compound  case  functional  remark  result
Ru at the Σ9 (221)[1-10] symmetric tilt grain boundary in fcc Rh  substituting for Rh 1.7 Å from the boundary plane, one solute atom per 0.87 nm²  r²SCAN  this method missed its lab check  segregation energy from a substitutional site in bulk Rh (negative if bound) 0.10 eV
Cu segregated to the Rh(111)/Ru(0001) coherent interface  area per solute 0.75 nm², surface cell ratio 1:1, relative rotation 0°, residual Ru strain -0.6% / -0.6%  r²SCAN  not checked against measurements; an idealized interface, with no sites tried inside the Ru  segregation energy from a substitutional site in bulk Rh (negative if bound) (most stable site) -0.06 eV
Ta at the coincidence boundary between Rh (111) and hexagonal wurtzite AlN (000$\bar{1}$) terminated by N  Γ = 1/0.75 atoms/nm², 4:3 interface supercell, twisted by 30°, AlN lattice strained -0.1% and -0.1%  r²SCAN  not checked against measurements; an idealized interface, with no sites tried inside the AlN  segregation energy from a substitutional site in bulk Rh (negative if bound) (most stable site) -0.69 eV
interfacial Mn in the Rh(111)/N-TiN(111) coincidence interface (N-terminated TiN)  Γ = 1/1.00 atoms/nm², 16:13 interface supercell, twisted by 13.9°, TiN lattice strained -0.4% and -0.4%  RPBE  not checked against measurements; an idealized interface, with no sites tried inside the TiN  segregation energy from a substitutional site in bulk Rh (negative if bound) (most stable site) -0.50 eV
Zn at the Rh/TaN coincidence phase boundary, (111) plane of Rh against the Ta-terminated (0001) plane of WC-type TaN  solute on the most open Rh site, one per 1.00 nm², 16:13 cell match, 13.9° rotation, TaN strain 1.5% and 1.5%  r²SCAN  not checked against measurements; an idealized interface, with no sites tried inside the TaN  segregation energy from a substitutional site in bulk Rh (negative if bound) 0.41 eV
interfacial Cr in the Rh(111)/Al$_{2}$O$_{3}$(0001) coincidence interface (alpha polymorph of Al$_{2}$O$_{3}$, Al-terminated)  most compressed Rh site substituted (one solute per 0.75 nm²), 3:1 commensurate cells, misorientation 30°, Al$_{2}$O$_{3}$ strains -2.2% and -2.2%  r²SCAN  not checked against measurements; an idealized interface, with no sites tried inside the Al2O3; the cell's two interfaces act on each other across the thin layer; the host has moments that may be an artifact  segregation energy from a substitutional site in bulk Rh (negative if bound) -0.14 eV